When rhombohedral AlGeTe (R3̄m) is calculated with optB88-vdW, the energy of formation is -0.33 eV per atom.
We ran r²SCAN on tetragonal N₄Zr₅ (I4/m) and found that its density is 7.02 g/cm³, its energy above competing phases is 5 meV/atom, its cohesive energy is 7.05 eV/atom and its states at Fermi level is 0.52 per eV per atom.
We ran RPBE on an orthorhombic Rh₅Si₃(041) slab (Pbam) (remark: on (041), C nearest to Rh, O to Si) and found that its barrier to splitting gaseous CO2 in RPBE is 0.642 eV.
When tetragonal NbSiY (P4/nmm) is calculated with GGA-PBEsol, the mean energy of a set of vacancies is 2.75 eV.